compound & system & theory & remark & result \\
\hline
a-In–Ga–Zn–O with cation ratio In:Ga:Zn = 5:1:6 & Zn atom (bonded to 5 O at 2.01 to 2.19 Å), sample 5, generated by quenching, no defect introduced & r2SCAN & such values missed their lab check; a learned potential made the glass & zinc-67 quadrupolar coupling C_Q 6.9 MHz; quadrupolar asymmetry parameter ηQ 0.43 \\
amorphous oxide of Ga and Zn in the atomic ratio 1:2 & Zn atom (bonded to 4 O at 1.94 to 2.02 Å) (the lower in coupling of 2 such), sample 7, generated by quenching, no defect introduced & r2SCAN & such values missed their lab check; a learned potential made the glass & zinc-67 quadrupolar coupling C_Q -13.7 MHz; quadrupolar asymmetry parameter ηQ 0.46 \\
a-In–Ga–Zn–O with cation ratio In:Ga:Zn = 2:1:3 & Zn atom (with a share of the trapped electrons; neighbours O at 2.00, 2.02 and 2.03 Å; nearest metal In at 2.58 Å; 2.36 Å from the defect) at interstitial H (charge -1; as a hydroxyl; nearest metals Zn at 2.4 Å, Ga at 2.4 Å, Zn at 2.4 Å, Zn at 2.7 Å and Ga at 3.1 Å) & r2SCAN & such values missed their lab check; a learned potential made the glass; it may ionize in a larger cell; metals trap two of the electrons, and in HSE06 such forms are almost never as stable as charge +1 & zinc-67 quadrupolar coupling C_Q 30.6 MHz; quadrupolar asymmetry parameter ηQ 0.10 \\
amorphous Ga-Zn oxide (Ga:Zn = 1:1) & Zn atom (bonded to 4 O; 3.66 Å from the defect) at an O vacancy holding one H (charge +1; as H on metal; the missing O was bonded to 1 Ga and 3 Zn; nearest metals Ga at 1.9 Å, Zn at 2.1 Å, Zn at 2.7 Å, Ga at 2.8 Å and Zn at 3.1 Å) & LAK on r2SCAN geometries & such values missed their lab check; a learned potential made the glass; the sign means little, as η is near 1 & zinc-67 quadrupolar coupling C_Q 14.9 MHz \\
amorphous In-Ga-Zn oxide (In:Ga:Zn = 1:3:6) & Zn atom (bonded to 4 O at 1.94 to 2.10 Å), defect-free, quenched sample 6 & r2SCAN & such values missed their lab check; a learned potential made the glass; the sign means little, as η is near 1 & zinc-67 quadrupolar coupling C_Q -14.6 MHz; quadrupolar asymmetry parameter ηQ 0.94 \\
amorphous oxide of In and Zn in the atomic ratio 2:1 & Zn atom (bonded to 4 O; 3.10 Å from the defect) at an O vacancy holding one H (charge -1; as H on metal; the missing O was bonded to 3 In; nearest metals In at 1.9 Å, In at 2.0 Å, In at 2.7 Å, Zn at 3.0 Å and Zn at 3.1 Å) & LAK on r2SCAN geometries & such values missed their lab check; a learned potential made the glass; it may ionize in a larger cell; metals trap two of the electrons, and in HSE06 such forms are almost never as stable as charge +1 & zinc-67 quadrupolar coupling C_Q 29.4 MHz \\
a-In–Ga–Zn–O with cation ratio In:Ga:Zn = 1:1:4 & Zn atom (with a share of the trapped electrons; neighbours O at 1.98, 2.04 and 2.13 Å; nearest metal Ga at 2.56 Å; 1.64 Å from the defect) at an O vacancy with one H 2.1 Å away (charge -1; as H on metal; the missing O was bonded to 1 Ga and 2 Zn; the metals nearest to the vacant site are Ga at 1.5 Å, Zn at 1.6 Å, Zn at 1.9 Å, Ga at 3.3 Å and Zn at 3.4 Å) & HSE06 on r2SCAN geometries & such values missed their lab check; a learned potential made the glass; it may ionize in a larger cell; metals trap two of the electrons, and in HSE06 such forms are almost never as stable as charge +1 & zinc-67 quadrupolar coupling C_Q -19.6 MHz; quadrupolar asymmetry parameter ηQ 0.78 \\
amorphous In-Zn oxide (In:Zn = 1:2) & Zn atom (bonded to 3 O at 1.91 to 1.93 Å), defect-free, quenched sample 4 & HSE06 on r2SCAN geometries & such values missed their lab check; a learned potential made the glass & zinc-67 quadrupolar coupling C_Q 47.0 MHz \\
amorphous In-Ga-Zn oxide (In:Ga:Zn = 1:4:1) & Zn atom (bonded to 4 O at 1.96 to 2.00 Å) (the lower in coupling of 2 such), defect-free, quenched sample 3 & HSE06 on r2SCAN geometries & such values missed their lab check; a learned potential made the glass & zinc-67 quadrupolar coupling C_Q 18.1 MHz \\
amorphous oxide of Ga and Zn in the atomic ratio 2:1 & Zn atom (bonded to 4 O; 2.88 Å from the defect) at an O vacancy (charge +2; the missing O was bonded to 3 Ga; nearest metals Ga at 2.3 Å, Ga at 2.4 Å, Ga at 2.7 Å, Zn at 2.9 Å and Ga at 3.1 Å) & HSE06 on r2SCAN geometries & such values missed their lab check; a learned potential made the glass; includes a lasting rearrangement of the glass & zinc-67 quadrupolar coupling C_Q 16.3 MHz \\
amorphous In-Ga-Zn oxide (In:Ga:Zn = 1:2:1) & Zn atom (with a share of the trapped electrons; neighbours O at 1.97, 2.11 and 2.15 Å; nearest metal Ga at 2.58 Å; 1.71 Å from the defect) at an O vacancy holding one H (charge -1; as H on metal; the missing O was bonded to 1 In, 1 Ga and 1 Zn; nearest metals Ga at 1.6 Å, Zn at 1.7 Å, In at 2.5 Å, Zn at 3.2 Å and Ga at 3.2 Å) & HSE06 on r2SCAN geometries & such values missed their lab check; a learned potential made the glass; metals trap two of the electrons, and in HSE06 such forms are almost never as stable as charge +1 & zinc-67 quadrupolar coupling C_Q 18.0 MHz; quadrupolar asymmetry parameter ηQ 0.47 \\
amorphous oxide of Ga and Zn in the atomic ratio 1:5 & Zn atom (bonded to 3 O; to 4 O without the defect; 2.73 Å from the defect) at an O vacancy holding one H (charge -1; as H on metal; the missing O was bonded to 1 Ga and 3 Zn; nearest metals Ga at 1.6 Å, Zn at 1.8 Å, Zn at 2.1 Å, Zn at 2.7 Å and Ga at 3.2 Å) & LAK on r2SCAN geometries & such values missed their lab check; a learned potential made the glass; metals trap two of the electrons, and in HSE06 such forms are almost never as stable as charge +1 & zinc-67 quadrupolar coupling C_Q 59.0 MHz \\
amorphous oxide of In and Zn in the atomic ratio 1:5 & Zn atom (bonded to 4 O; 2.99 Å from the defect) at interstitial H (charge -1; as H on metal; nearest metals In at 1.8 Å, Zn at 1.8 Å, Zn at 2.8 Å, Zn at 2.9 Å and Zn at 3.0 Å) & LAK on r2SCAN geometries & such values missed their lab check; a learned potential made the glass; usually not the lowest form at this charge & zinc-67 quadrupolar coupling C_Q 19.3 MHz \\
low-density amorphous InGaZnO4 (5.24 g/cm³) & Zn atom (bonded to 4 O; 3.59 Å from the defect) at an O vacancy holding one H (charge -1; as H on metal; the missing O was bonded to 2 In and 1 Zn; nearest metals In at 1.5 Å, In at 1.8 Å, Zn at 2.1 Å, Ga at 3.3 Å and Zn at 3.5 Å) & HSE06 on r2SCAN geometries & such values missed their lab check; a learned potential made the glass; it may ionize in a larger cell; metals trap two of the electrons, and in HSE06 such forms are almost never as stable as charge +1 & zinc-67 quadrupolar coupling C_Q 24.4 MHz \\
amorphous In-Ga-Zn oxide (In:Ga:Zn = 2:1:2) & Zn atom (bonded to 4 O; 3.53 Å from the defect) at an O vacancy holding one H (charge -1; as H on metal; the missing O was bonded to 2 In and 2 Zn; nearest metals In at 2.0 Å, Zn at 2.0 Å, In at 2.1 Å, Zn at 2.3 Å and Ga at 3.4 Å) & HSE06 on r2SCAN geometries & such values missed their lab check; a learned potential made the glass; it may ionize in a larger cell; metals trap two of the electrons, and in HSE06 such forms are almost never as stable as charge +1 & zinc-67 quadrupolar coupling C_Q -9.6 MHz \\
a-In–Ga–Zn–O with cation ratio In:Ga:Zn = 4:1:1 & Zn atom (bonded to 5 O at 1.99 to 2.23 Å), sample 5, generated by quenching, no defect introduced & HSE06 on r2SCAN geometries & such values missed their lab check; a learned potential made the glass; the sign means little, as η is near 1 & zinc-67 quadrupolar coupling C_Q 8.9 MHz \\
a-In–Ga–Zn–O with cation ratio In:Ga:Zn = 10:1:1 & Zn atom (bonded to 4 O; 3.82 Å from the defect) at an O vacancy (charge 0; the missing O was bonded to 3 In and 1 Ga; nearest metals Ga at 1.5 Å, In at 2.2 Å, In at 2.2 Å, In at 2.8 Å and In at 3.6 Å) & HSE06 on r2SCAN geometries & such values missed their lab check; a learned potential made the glass; the structure isn't a minimum in HSE06; includes a lasting rearrangement of the glass & zinc-67 quadrupolar coupling C_Q 26.4 MHz \\
amorphous oxide of In and Zn in the atomic ratio 1:3 & Zn atom (bonded to 4 O; to 5 O without the defect; 3.95 Å from the defect) at an O vacancy (charge +2; the missing O was bonded to 4 Zn; nearest metals Zn at 1.9 Å, Zn at 2.1 Å, Zn at 2.4 Å, Zn at 2.9 Å and Zn at 2.9 Å) & r2SCAN & such values missed their lab check; a learned potential made the glass & zinc-67 quadrupolar coupling C_Q 14.5 MHz; quadrupolar asymmetry parameter ηQ 0.52 \\
amorphous In-Ga-Zn oxide (In:Ga:Zn = 1:1:2) & Zn atom (bonded to 3 O; to 4 O without the defect; 2.51 Å from the defect) at an O vacancy holding one H (charge +1; as H on metal; the missing O was bonded to 1 Ga and 2 Zn; nearest metals Ga at 1.9 Å, Zn at 1.9 Å, Zn at 2.5 Å, Ga at 3.3 Å and Zn at 3.4 Å) & HSE06 on r2SCAN geometries & such values missed their lab check; a learned potential made the glass & zinc-67 quadrupolar coupling C_Q 52.4 MHz \\
a-In–Ga–Zn–O with cation ratio In:Ga:Zn = 2:3:1 & Zn atom (bonded to 4 O at 1.92 to 2.11 Å), sample 8, generated by quenching, no defect introduced & r2SCAN & such values missed their lab check; a learned potential made the glass & zinc-67 quadrupolar coupling C_Q -23.3 MHz; quadrupolar asymmetry parameter ηQ 0.73 \\
a-In–Ga–Zn–O with cation ratio In:Ga:Zn = 2:1:1 & Zn atom (bonded to 4 O at 1.87 to 2.32 Å), sample 8, generated by quenching, no defect introduced & HSE06 on r2SCAN geometries & such values missed their lab check; a learned potential made the glass; the sign means little, as η is near 1 & zinc-67 quadrupolar coupling C_Q 37.2 MHz \\
amorphous In-Ga-Zn oxide (In:Ga:Zn = 4:2:3) & Zn atom (bonded to 3 O; to 5 O without the defect; 1.95 Å from the defect) at an O vacancy holding one H (charge -1; as H on metal; the missing O was bonded to 1 In, 1 Ga and 2 Zn; nearest metals Ga at 1.7 Å, Zn at 1.9 Å, Zn at 1.9 Å, In at 2.6 Å and Ga at 3.2 Å) & LAK on r2SCAN geometries & such values missed their lab check; a learned potential made the glass; metals trap two of the electrons, and in HSE06 such forms are almost never as stable as charge +1 & zinc-67 quadrupolar coupling C_Q 17.3 MHz \\
amorphous oxide of In and Zn in the atomic ratio 1:1 & Zn atom (bonded to 4 O; 2.31 Å from the defect) at interstitial H (charge +1; as a hydroxyl; nearest metals Zn at 2.3 Å, Zn at 2.3 Å, Zn at 2.6 Å, Zn at 2.9 Å and In at 3.0 Å) & HSE06 on r2SCAN geometries & such values missed their lab check; a learned potential made the glass & zinc-67 quadrupolar coupling C_Q -21.0 MHz \\